{"formula": "O6 Pb2 Sc1 V1", "sg": "P4/mmm, #123", "xc": "TPSS", "near-Fermi-level density of states (DOS, window half-width ≈ 0.2 eV) [states/eV per atom]": 0.058}
{"formula": "ZrTa2Fe3", "sg": "P4/mmm", "case": "+2.4% biaxial strain in the (001) plane", "xc": "PBEsol", "near-Fermi-level density of states (DOS, window half-width ≈ 0.2 eV) [states/eV per atom]": 0.799, "degree of spin polarisation around E_F [%]": 62.42, "max. atomic spin moment m_s [Bohr magnetons]": 0.964, "E_MCA (positive: easy axis, negative: easy plane) [meV per atom]": 0.048, "K_u [MJ/m³]": 0.523, "μ_orb of the most magnetic element [Bohr magnetons]": 0.028}